Computed values

DFT-PBEsol run on ordered Zr0.5Ti0.5N [R-3m] finished: room-temperature resistivity = 15.4 μΩ cm